Computed values

Pd₄PtCu₅ (P4/mmm) by r²SCAN -> electrons per atom (filled shells, Pd 4d) 9.5, band centre from the Fermi level (filled shells, Pd 4d) -2.39 eV, electrons per atom (filled shells, Pt 5d) 9.2, band centre from the Fermi level (filled shells, Pt 5d) -2.79 eV, electrons per atom (filled shells, Cu 3d) 9.7, band centre from the Fermi level (filled shells, Cu 3d) -2.01 eV